DFT (r2SCAN) run on Cu2 Eu1 (Imma) finished: modulus of rigidity = 26 GPa, modulus of elasticity = 69 GPa
r²SCAN+rVV10 run on Ag1 I6 Ta1 (C2/c) finished: ΔHf = -0.41 eV/atom
r²SCAN+U run on cobalt chromate (Cmmm) finished: magnetization M = 0.17 μ_B/atom
HSE06 with spin-orbit coupling run on Ba1 O6 Pb1 Se1 Si1 (P1) finished: Eg (HSE06+SOC) = 4.62 eV, HSE06 spin splitting at the valence band maximum = 3 meV, HSE06 Rashba coefficient αR at the VBM = 0.09 eV Å, uniaxial share of the spin texture around the valence band maximum, calculated with HSE06 = 99 %, HSE06-calculated overall uniaxial share of spin polarisation at the valence band edge = 99 %, CBM spin splitting (HSE06) = 42 meV